Calculated properties

[PBEsol] CrPtTe2 (10-10) in P-3m1, no. 164, 10.9 Å film: mean distance to the nearest neighbour = 2.719 Å, distance between the film's outermost nuclei = 10.08 Å, shortest distance between two atoms = 2.685 Å
[PBE] alpha-cristobalite silicon dioxide (001) in P4_12_12, no. 92, 8.9 Å film: surface energy = 1.91 J/m2 [measured: SiO2 (phase not stated): mean surface energy 0.307 J/m² (silica)]
[PBEsol] ordered Zr0.5Ti0.5Si (100) in Pmn2_1, no. 31, 7.5 Å film (remark: doubtful: it includes the strain energy of another functional's geometry): surface energy = 2.06 J/m2
[r2SCAN] ordered Zr0.5Ti0.5Si2 (010) in Amm2, no. 38, 7.2 Å film: density of states within about 0.2 eV of the Fermi level = 0.639 states/eV per atom
[LDA] Ti2NP (11-20) in R-3m, no. 166, 7.9 Å film: density of states within about 0.2 eV of the Fermi level = 0.556 states/eV per atom
[PBE0@PBE] ordered Ga0.2Al0.8Sb in Imm2, no. 44: calculated band gap = 2.12 eV [measured: Ga0.2Al0.8Sb (alloy, F-43m): band gap 1.49 eV (300 K, cast ingot, p-type 8.6e17 to 2.8e18 cm-3, optical)]
[PBEsol] Ga5AlP3As3 in Pmm2, no. 25, neutral gallium antisite on the phosphorus site (site 1 of 3), 24-atom cell (remark: doubtful): net spin moment of the cell = 0.468 μB, largest spin moment on one atom = 0.082 μB
[HSE06] La2YScO6 (010) in Cm, no. 8, 5.6 Å film: electron affinity = 1.05 eV
[LDA] GeTe, (11-20) film, about 13 Å thick, with Cd for the outermost Ge: ionization potential = 4.93 eV
[PBE+D3(BJ)] ordered WSe0.5Te1.5 in Pm, no. 6, niobium replacing tungsten (site 2 of 4), 6.25% Nb: density of states within about 0.4 eV of the Fermi level = 0.304 states/eV per atom
[HSE06@PBE] thortveitite-type indium germanate in C2/m, no. 12: calculated widest gap near the Fermi level = 3.442 eV, calculated gap between filled and empty levels = 3.442 eV [measured: band gap 4.43 eV]
[PBE0@PBE] ordered Ge0.5Si0.5O2 (100) in P2_1, no. 4, 4.4 Å film: electron affinity = 3.16 eV
[PET-OMat-S (machine-learned potential)] AuCuSnBi in P3m1 (remark: without LO-TO splitting): highest zone-center phonon = 186 cm-1
[LDA] TaWMo in I4mm, no. 107, neutral molybdenum antisite on the tungsten site, 27-atom cell: density of states within about 0.4 eV of the Fermi level = 0.445 states/eV per atom
[r2SCAN] Sn3SSeTe in P3m1, (11-20) surface, 8.5 Å film: surface energy = 0.14 J/m2
[PBEsol] zirconium dioxide, (100)-oriented slab, about 8 Å thick: calculated smallest direct gap = 3.572 eV